Computed values

Q: What does PBEsol ΔSCF on r²SCAN+rVV10 geometries give for a Ga atom (in CH3Ga; bonded to C, and to 2 N and Ga of the surface) of reacted GaMe3 (split into CH3Ga (on Ga and N) and 2 × CH3 (on Ga)) on clean (10-10) surface of GaN (adsorbed at an areal density of 1.01/nm²) (remark: its lab check passed, but had no case like this; other products may be lower)?
A: The Ga 2p3/2 binding energy shift relative to the substrate peak is 1.47 eV.

Task: estimate the PBEsol ΔSCF on r²SCAN+rVV10 geometries result for a surface Ga atom (bonded to 4 O, and to O of the adsorbate; 1.9 Å below the adsorbate-free surface's top heavy atom) beside the adsorbed product of the step OH* + MeOH → OMe* + H2O on hydroxylated β-Ga2O3(010), with 5.8 terminal OH and 5.8 bridging OH per nm² (coverage 0.73 per nm²) (remark: its lab check passed, but had no case like this; the product may have lower forms).
Answer: Ga 2p3/2 binding energy shift relative to the substrate peak 0.08 eV